r²SCAN+rVV10 gives orthorhombic barium gadolinium cadmium sulfide (Ba<sub>4</sub>Gd<sub>2</sub>Cd<sub>3</sub>S<sub>10</sub>) in Cmc2<sub>1</sub> a highest phonon frequency ω<sub>max</sub> of 340 1/cm, a frequency of the uppermost LO branch as q → 0 of 329 1/cm, a first moment of the normalized phonon density of states of 158 1/cm, a Debye temperature Θ<sub>D</sub> based on the mean phonon frequency ⟨ω⟩ of 303 K, a largest frequency gap in the phonon band structure of 13 1/cm and an energy of zero-point lattice vibrations of 29.4 meV atom⁻¹.

r²SCAN predicts that Gd2TiO5 in P21/c has a highest phonon frequency ω<sub>max</sub> of 853 1/cm, a frequency of the uppermost LO branch as q → 0 of 841 1/cm, a first moment of the normalized phonon density of states of 335 1/cm, a Debye temperature Θ<sub>D</sub> based on the mean phonon frequency ⟨ω⟩ of 642 K, a largest frequency gap in the phonon band structure of 115 1/cm and an energy of zero-point lattice vibrations of 62.3 meV atom⁻¹.